{"compound": "Mg6S2Te3Se", "space_group": "No. 8", "method": "r2SCAN meta-GGA", "electron effective mass [m_e]": 0.25}
{"compound": "HfRhPt", "space_group": "No. 44", "method": "HSE06 hybrid DFT", "remark": "doubtful: it relaxed to a cell whose proportions differ from the given one's by over 8%", "mean atomic volume [Å³ per atom]": 16.7}
{"compound": "BaMgZn2Ga2", "space_group": "P-3m1", "method": "PBEsol+D3(BJ)", "formation enthalpy [eV per atom]": -0.33}
{"compound": "TiS (titanium(II) sulfide)", "space_group": "No. 194", "method": "AM05", "D(E) averaged from about 0.2 eV below to about 0.2 eV above EF [states/eV per atom]": 0.545, "mean Fermi velocity ⟨vF⟩ [10⁵ m/s]": 2.765}